First-principles data

- otherwise clean GaN(10-10), reaction GaCl2* + H* → GaCl* + HCl(g) (elimination from an adsorbed fragment; the group's Cl leaves with the other site's H) at two bonded surface atoms (Ga-H and N-GaCl2), 1.32 nm² cell: ωB97M-V//r2SCAN+rVV10 (remark: not checked against measurements; the products lie above the transition state; the saddle covers only part of the step; the surface rearranged as it relaxed) activation energy 0.71 eV, overall reaction barrier, maximum energy rise from any state to a subsequent state, including product desorption 1.85 eV
- Mo2C (space group Pbcn), Sn migration by the vacancy mechanism, on Mo's site, paired with a vacancy of Mo, axes a < c < b: RPBE on r2SCAN geometries (remark: not checked against measurements; activation energies built on it missed their lab check) Em (3D) 3.86 eV, highest transition-state energy among the impurity hops, referenced to the ground-state impurity–vacancy complex 2.20 eV
- missing gallium atom near the interface of amorphous SiO2 grown on amorphous InGaZnO4, 2.6 angstroms inside the InGaZnO4 (amorphous) from interface 1: DFT-HSE06 (remark: one site in one model; a metastable level; the defect moves or rebonds away from this site; includes a wider rearrangement of the stack; this method missed its lab check) +2/+1 CTL referenced to the VBM of amorphous InGaZnO4 1.18 eV
- galena (lead sulphide) (space group Fm-3m), scandium incorporated on the lead sublattice (Sc_Pb): DD-RSH-CAM (remark: a further charge may be stable; this method missed its lab check) highest stable charge q 1 e, lowest value of q among the stable charge states 0.00 e
- InGaZnO4 (IGZO) (space group P2/m), nitrogen incorporated on the oxygen sublattice adjacent to silicon incorporated on the gallium sublattice (N_O–Si_Ga), with an ordered cation distribution, O site with local environment 2 Ga + 2 Zn, mean neighbour distance 2.03 Å, net spin moment 0 μB when the charge is +2 and 1 μB when it is +1, in a metastable geometry when it is +2: HISS (remark: a lower electronic state was found; such values missed their lab check) E(q = +2, Req of q = +1) − E(q = +2, Req of q = +2) 1.69 eV
- silicon (100)-(2×1) with a single chlorine on each dimer atom, etch step Cl(g) → Cl (on its neighbour Si), with none of the surface's bonds parted (the first reaction of Cl• near the C-Si back bond of (*Si)2(*SiCl)CCl; C in place of the reacting Si atom), surface area of 1.18 nm² per cell: RPBE//r2SCAN+rVV10 (remark: r2SCAN+rVV10 missed its lab check on barriers; a structure isn't fully relaxed; another bond may react more easily; its electronic state is in doubt; semilocal DFT tends to lower or remove radicals' barriers; the etchant has already bound at the start; the saddle may be that of another motion) energy barrier from the start of the reaction path 0.04 eV
- monoclinic hafnium dioxide, tungsten incorporated on the hafnium sublattice adjacent to an oxygen vacancy (W_Hf–V_O), charge 0, spin 1, on the O site with 4 Hf at a mean 2.20 Å, about C1 symmetry, nucleus: O with 2 Hf at 2.04 to 2.10 Å and 1 W at 2.06 Å, 2.06 Å from the atom with the most spin: DD-PBE0 on HSE06 geometries isotropic hyperfine interaction with the oxygen-17 nucleus 1.50 MHz, anisotropic ¹⁷O hyperfine coupling constant b (A∥ = a + 2b) -3.30 MHz, e²qQ/h for ¹⁷O -2.65 MHz, net unpaired spin inside the atomic Voronoi polyhedron 0.094 electrons
- hexagonal lanthanum(III) oxide (space group P-3m1), aluminum incorporated on the lanthanum sublattice adjacent to germanium incorporated on the lanthanum sublattice (Al_La–Ge_La), charge -3, atom: O with 1 Al at 1.80 Å and 3 La at 2.51 to 2.62 Å, 1.8 Å from the defect: r2SCAN ΔSCF (remark: such values missed their lab check) O 1s XPS chemical shift vs. the equivalent site in the defect-free crystal 0.18 eV, O 1s core-level binding energy shift relative to the average over O sites in the perfect crystal 0.31 eV, initial-state contribution to the O 1s core-level shift relative to the same site in the perfect crystal -0.16 eV, screening contribution to the O 1s binding-energy shift with respect to the corresponding site in the pristine crystal 0.34 eV
- Ge(110), with one H on each top Ge atom, after replacing 0.7 H per nm² by Cl, 1.36 nm² cell: RPBE//r2SCAN+rVV10 (remark: r2SCAN+rVV10 missed its lab check on level shifts) ΔV_vac relative to the unmodified surface, referenced to the bulk-like potential in the slab interior 0.23 eV
- gaseous SiMe2(vinyl), name: dimethyl(vinyl)silicon: G0W0@ωB97X-D3(BJ)//ωB97X-D3(BJ) (remark: not checked against measurements) BE of occupied level 1 (levels counted from the highest, degeneracies grouped) 7.3 eV, BE of occupied level 2 (levels counted from the highest, degeneracies grouped) 10.2 eV, BE of occupied level 3 (levels counted from the highest, degeneracies grouped) 10.5 eV, BE of occupied level 4 (levels counted from the highest, degeneracies grouped) 11.1 eV, BE of occupied level 5 (levels counted from the highest, degeneracies grouped) 11.3 eV, BE of occupied level 6 (levels counted from the highest, degeneracies grouped) 13.6 eV
- α-quartz SiO2(10-10) with 7.6 vicinal silanols per nm², surface O atom (bonded to Si; accepting an H bond from N, accepting an H bond from O; 0.4 Å below the adsorbate-free surface's top heavy atom) beside reacted SiMe3(NMe2) (turned into C5H16NSi (with H from the slab, with no bond to the surface)), surface concentration Γ = 0.76 nm⁻²: r2SCAN+rVV10 (remark: other products may be lower) interatomic distance between bonded O and Si atoms 1.58 angstrom, H···A distance as acceptor A in O–H···A 1.50 angstrom, H···A distance as acceptor A in N–H···A 1.39 angstrom
- wurtzite zinc(II) oxide, palladium incorporated on the zinc sublattice (Pd_Zn), charge +1, spin 3/2, about C3v symmetry, nucleus: O with 3 Zn at 2.01 to 2.02 Å and 1 Pd at 2.03 Å, 2.03 Å from the atom with the most spin, mean of 3 alike: r2SCAN on HSE06 geometries e²qQ/h for ¹⁷O -3.11 MHz, net unpaired spin inside the atomic Voronoi polyhedron 0.298 electrons